* isolated Cd atom on substrate-free 1H-WS2 single layer with a same-side S vacancy pair on nearest-neighbour sites of the upper face: HSE06+rVV10 on r²SCAN+rVV10 geometries (remark: not checked against measurements; assumes that the spin changes freely) penetration barrier from above, relative to the landing site 5.69 eV, activation energy for passing through the sheet from below, starting from the landing site 5.45 eV
* GeO2 on Ge(001), Ge atom (bonded to 2 O at 1.77 to 1.78 Å and 2 Ge at 2.44 to 2.46 Å; 0.6 Å into the amorphous GeO2 from the interface) in a stack: HSE06 ΔSCF (remark: atoms' shifts narrowly missed their lab check; one small model of the interface; includes this model's interface dipole) Ge 2p core-level shift with respect to the mean binding energy in the germanium interior 0.94 eV
* the reaction N2H4* → NH2NH* + H* on Rh(211) precovered with 1.7 (Cp) per nm², 1.78 nm² cell: RPBE//rev-vdW-DF2 (remark: the search may have missed a lower arrangement of the layer; any barrier to entering the layer is left out) transition-state energy relative to the gas-phase reactant 0.21 eV
* AlZr3 (space group Pm-3m), Zr randomly substituted for Al, 5.8 per 100 lattice sites, or 23% of the Al sites, atoms at rest, averaged over directions: LDA + Kubo-Greenwood on PBEsol geometries residual resistivity ρ_0 73.5 μΩ·cm, residual electrical resistivity normalized by defect concentration 13 μΩ cm per % of sites
* CCHCHC adsorbed on Al-terminated Ni2Al3(10-11): r²SCAN+rVV10//rev-vdW-DF2 (remark: the same calculation in rev-vdW-DF2 missed its lab check) formation energy (reference species: CH4(g), H2(g)) 4.98 eV
* α-quartz GeO2 (space group P3121), Al on Ge's site, charge +1, spin 1, about C2 symmetry, nucleus: Al with 4 O at 1.68 to 1.84 Å, part of the defect, 1.84 Å from the atom with the most spin: DD-PBE0 on HSE06 geometries quadrupole coupling constant C_Q(²⁷Al) -19.4 MHz, Voronoi spin population of the atom -0.015 electrons
* ZrHfO4 (space group Pc), Cr_{Hf} center, polar orthorhombic phase, Hf and Zr in alternate (001) planes, charge -1, spin 3/2, about C1 symmetry, nucleus: O with 1 Cr at 2.00 Å, 1 Hf at 2.03 Å and 1 Zr at 2.15 Å, 2.0 Å from the atom with the most spin: PBEsol on HSE06 geometries (remark: the sign means little, as η is near 1) ¹⁷O NQCC 2.21 MHz
* an extra Ge atom in porous organosilicate glass (SiCOH) with two methyl groups to three Si, mean over cells' lowest sites: DD-PBE0 on r²SCAN geometries (remark: not checked against measurements; the glass is a bond-switching model) ε(2+/+) − E_v 4.22 eV, ε(+/0) − E_v 4.36 eV
* amorphous In2O3, O atom (of a hydroxyl; neighbours In at 2.22 Å (which has 6 O), In at 2.25 Å (6 O), In at 2.27 Å (6 O); H at 0.985 Å; 0.98 Å from the defect) at interstitial H (charge +1; as a hydroxyl; nearest metals In at 2.4 Å, In at 2.7 Å, In at 2.8 Å, In at 2.9 Å and In at 3.7 Å): LAK ΔSCF on r²SCAN geometries (remark: a learned potential made the glass; without the cell's charged background, about 0.2 eV higher per unit of positive charge) O 1s binding energy relative to the average for oxygen in the defect-free film 1.78 eV
* monoclinic HfO2 (space group P21/c), S_{O}–S_{O} pair, charge -1, spin 1/2, on the O site with 3 Hf at a mean 2.08 Å and the O site with 3 Hf at a mean 2.08 Å, about C1 symmetry, nucleus: S with 4 Hf at 2.43 to 2.89 Å and 4 O at 2.65 to 2.74 Å, part of the defect, 2.45 Å from the atom with the most spin: HSE (remark: the sign means little, as η is near 1) ³³S NQCC 8.35 MHz, EFG asymmetry parameter η 0.92
* gaseous SiCl2(hfac), name: dichloro(hexafluoroacetylacetonato)silicon: ωB97M-V//ωB97X-D3(BJ) (remark: not checked against measurements) adiabatic IE 7.65 eV
* reaction SiH2(SiH3)-SiH3 + H2O (Si-Si cleavage, aqueous, Si cluster model), 6 further explicit waters, in pure water, direct path with no adduct: ωB97M-V/SMD//B3LYP-D4 (remark: this method missed its lab check) G_rel of the reactant complex (RC) at 25 °C, with the infinitely separated reactants set to zero 22.5 kJ mol⁻¹, TS1 free energy relative to the separate reactants at 25 °C (Si-O forms, Si-Si breaks, 2 H transfers) 119.4 kJ mol⁻¹, ΔG(INT) relative to isolated reactants (bond cleaved, new group on central atom, T = 25 °C) 115.0 kJ mol⁻¹, product-complex free energy at 25 °C, referenced to the free reactants -40.6 kJ mol⁻¹
* Al7BN8 (space group Cm), Co_{B} center, an ordered alloy, with the pure elements as reservoirs: r²SCAN with HSE06 band edges (remark: not checked against measurements) formation energy with the Fermi level at midgap 1.21 eV, stable charge state q at midgap E_F -1 e
* amorphous indium gallium zinc oxide with an atomic ratio of In:Ga:Zn = 3:1:1, Ga atom (bonded to 4 O; to 5 O without the defect; 2.44 Å from the defect) at an O vacancy (charge 0; the missing O was bonded to 1 In and 2 Ga; nearest metals In at 1.5 Å, Ga at 1.6 Å, Ga at 2.4 Å, Zn at 2.7 Å and In at 3.4 Å): LAK on r²SCAN geometries (remark: such values missed their lab check; a learned potential made the glass) ⁷¹Ga QCC (C_Q) -10.3 MHz
* Sc-doped polar orthorhombic HfO2 (Pca2₁) with Sc on 12.5% of cation sites and charge-compensating vacancies on 3.12% of O sites, (111) film at +2% biaxial strain, one quasi-random Hf28Sc4O62 cell, uniform polarization reversal with the polar and spacer layers swapping roles: r²SCAN (remark: not checked against measurements) activation barrier for ferroelectric switching 48.2 meV per formula unit, reaction energy of polarization switching, E_final − E_initial, without dopant rearrangement 23.0 meV per formula unit, ferroelectric polarization P_s along c, half of the total reversal 2P_s 40.5 μC/cm²
* ionizing electron–Nb(CF3)Cl4 collision producing NbCl4 + CF3⁺ + 2e in the gas phase: ωB97M-V//ωB97X-D3(BJ) (remark: not checked against measurements) thermochemical threshold at 0 K 10.32 eV
* hydrogen interstitial defect in amorphous In-Hf-Zn oxide of metal composition In:Hf:Zn = 3:1:2, charge -1, with H bonded to In at 1.78 Å, Zn at 1.96 Å, In at 2.19 Å, and 2.46 Å from the nearest O: r²SCAN (remark: a learned potential made the glass; this method's wavenumbers just missed their lab check) highest harmonic wavenumber of H 1673 cm-1, Bader atomic charge of H -0.45 e
* F-43m GaAs host with zirconium incorporated at 1.56% of the gallium lattice positions (3.4×10²⁰ cm⁻³), periodic array of neutral dopants, at the undoped r2SCAN lattice, no spin-orbit coupling: r²SCAN (remark: not checked against measurements; dopant states pin the Fermi level, so the carrier count is an estimate) magnetic moment per impurity atom 0.93 Bohr magnetons, magnetic moment of the zirconium atom 0.48 Bohr magnetons, magnetization on the sites adjacent to Zr -0.04 Bohr magnetons
* beta-Si3N4 (0001) surface bearing 6.0 NH2 and 6.0 NH per nm², etch step (*N)2(*NH)Si(NH2) + HF(g) + HF(g) → (*N)(*NH)SiF(NH2) + *NH + HF(g) (HF breaking the Si-N back bond (to *N), with a second HF as the proton's relay), 1.50 nm² cell: RPBE//r²SCAN+rVV10 (remark: r2SCAN+rVV10 missed its lab check on barriers; a higher saddle may lie on the way; the saddle covers only a later part of the step) activation energy E_a, referenced to the adsorbed state 2.15 eV, transition-state energy relative to the separated reactants 1.29 eV
* clean La2O3(0001) (hexagonal polymorph), etch step *La + *OH + HBr(g) → *La-Br + H2O(g) (HBr turning OH into H2O; once the site has reacted with 1 HBr), 1.20 nm² cell: HSE06-D3(BJ)//r²SCAN+rVV10 calculated pre-reaction bandgap of the thin slab with surface states 5.22 eV, energy of the highest occupied state of the initial slab, referenced to vacuum -6.82 eV, lowest unoccupied orbital energy of the initial slab on the absolute vacuum scale -1.60 eV, calculated band gap E_g of the thin slab after reaction (surface states included, any gas-phase product removed) 5.08 eV, top of the slab's occupied states relative to vacuum at the end of the step, with any evolved gas removed -7.09 eV, lowest unoccupied orbital energy ε_LUMO of the slab relative to E_vac (post-step, any volatile product removed) -2.02 eV
* interstitial H in non-crystalline In-Ti oxide of metal ratio In:Ti = 5:1, 155-atom sample no. 3: r²SCAN + transition-state theory (remark: a learned potential made the glass; the activation energy is too high, to judge by measurements on In-Ga-Zn oxides) log10 D (cm²/s) at 100 °C, q = +1 -18.1, log10 D (cm²/s) at 200 °C, q = +1 -14.8, log10 D (cm²/s) at 300 °C, q = +1 -12.6, log10 D (cm²/s) at 400 °C, q = +1 -11.0
* V_Te–C_Te vacancy–substitution complex, coplanar, in isolated monolayer 2H-MoTe2: r²SCAN+rVV10 (remark: such values missed their lab check) ε(+/0) − E_v -0.15 eV, E_c − ε(+/0) 1.32 eV, vacuum-aligned ε(+1/0) -5.23 eV, ε(0/-) − E_v 0.78 eV, E_c − ε(0/-) 0.40 eV, vacuum-aligned ε(0/-1) -4.30 eV
* hydroxylated m-ZrO2(-111) at a bridging OH coverage of 4.5 nm⁻², surface O atom (bonded to 3 Zr, and to Hf of the adsorbate; 1.0 Å below the adsorbate-free surface's top heavy atom) beside the adsorbed product of the step O-Hf(NMe2)3* + H2O → O-Hf(NMe2)2(OH)* + HNMe2 (earlier: Hf(NMe2)4 binds at O-H and loses NMe2 as HNMe2), coverage 0.75 per nm²: r²SCAN+rVV10 (remark: the product may have lower forms) shortest O–Zr bond length 2.20 Å, maximum O–Zr bond length 2.33 Å, distance from surface O to the bonded Hf atom of the adsorbate 2.17 Å
* 4-atom Bi cluster on hydroxylated α-Al2O3(0001), with 15.3 bridging OH per nm², lowest form found, unreacted with the surface: rev-vdW-DF2 (remark: the same calculation in r2SCAN+rVV10 missed its lab check) island binding energy per atom with respect to well-separated adatoms (> 0 if bound) 1.89 eV, E_(N−1) + E_1 − E_N (adsorbed clusters and isolated adatom) 3.02 eV, cluster binding energy per atom with respect to atoms in vacuum (> 0 if bound) 2.41 eV, fragmentation energy, N → 2 + 2 atoms, both fragments adsorbed 2.61 eV
* orthorhombic Ta2Bi2SrO9 (space group Cmc21), Gd_{Ta} center, with the pure elements as reservoirs: HSE (remark: a hybrid suits this metal reservoir poorly; the guest's 4f shell is frozen; not checked against measurements) formation energy with the Fermi level at midgap 2.57 eV, stable charge state q at midgap E_F -2 e, defect formation energy ΔH_D,q (q = 0, E_F = E_V) 3.87 eV, defect formation energy ΔH_D,q (q = -2, E_F = E_V) 6.33 eV
* CH3O/Ir(211) precovered with hfac at a density of 1.6 nm⁻², 1.82 nm² cell, hfac: hexafluoroacetylacetonate: optB88-vdW//rev-vdW-DF2 (remark: the same calculation in rev-vdW-DF2 missed its lab check on clean surfaces; the clean surface's cell may differ in width) ΔΔE_ads vs. clean surface (positive = weaker binding) -0.15 eV
* 4H-SiC, Zn_{Si} center, 4H polytype, hexagonal (h) Si site, neutral, 2 unpaired electrons: PBEsol (partly with r²SCAN force constants) + T-matrix (remark: not checked against measurements; leaves out scattering by the defect's spin or reorientation; rough, as its electronic state depends on the k-points; sensitive to a small gap between the defect's levels) ν_res, lowest resonant scattering frequency of phonons, sharp or broad, from phase shifts 4.6 THz
* gas-phase oxidative addition WCp2 + HF → WHCp2F: PW6B95-D3(BJ)//ωB97X-D3(BJ) (remark: the same calculation in ωB97M-V missed its lab check on transition metals' reaction enthalpies; strong spin-orbit coupling is left out) H(products) − H(reactants) at 298 K -192.7 kJ mol⁻¹
* substitutional nitrogen (N_O) with additional hydrogen near the a-Al2O3/a-InGaZnO4 heterointerface, 6.6 Å into the amorphous InGaZnO4 from interface 2: r²SCAN (remark: one site in one model; a metastable level in HSE06; the glass itself may hold the carrier; the passivant doesn't stay bonded at the defect; includes a wider rearrangement of the stack; an unsure charge correction; the same calculation in HSE06 missed its lab check) (+5/+4) charge transition level above the VBM of amorphous InGaZnO4 0.51 eV
* Mo (space group Im-3m), (100) cleavage with Y replacing Mo atoms at the fracture plane, 2.52 Y per nm² or 1 per 4 primitive cells of the plane, neutral cell, cut between atomic planes 1.58 Å apart: r²SCAN+rVV10 on r²SCAN geometries (remark: not checked against measurements; r2SCAN probably overstates the clean faces' magnetism) rigid ΔW_sep per Y atom (doped minus pure crystal) -2.78 eV, maximum traction under rigid separation (estimated at the r2SCAN peak-traction opening) 37.5 GPa, relative change in peak traction compared with the pure crystal, estimated at the r2SCAN peak opening -16.0 %
* a-InGaZnO4, reaction Ga-O + H2O → Ga-OH + H-O of one molecule with one Ga-O bond, at one 1.84 Å bond picked as typical, with the attacked Ga bonded to 4 O, and the leaving O to 2 Ga and 1 Zn at angles of 115° and 122° to the bond: r²SCAN+rVV10 (remark: barely checked against measurements; a learned potential made the glass; other bonds change too; probably about 0.2 eV too low, to judge by coupled cluster on molecules; the search is unsure in glasses with a metal; the attacked bond doesn't fully break; a higher saddle may lie on the way) reaction barrier measured from the free molecule and the empty glass 1.49 eV
* the aqueous conversion of [Zr(HPO4)(OH)(H2O)4]⁺ (pentagonal bipyramidal, singlet, ligand bound by 2 phosphoryl O, protonated at phosphoryl O) to [Zr(H2PO4)(OH)2(H2O)3]⁺ (octahedral, singlet, ligand bound by 1 phosphoryl O, protonated at phosphoryl O ×2), balanced by liquid water; ligand, in any protonation state: phosphate: LC-ωPBE-D3(BJ)/SMD//B3LYP-D4 with no outer waters (remark: not checked against measurements) standard Gibbs energy difference (products − reactants) at 25 °C 12.9 kJ mol⁻¹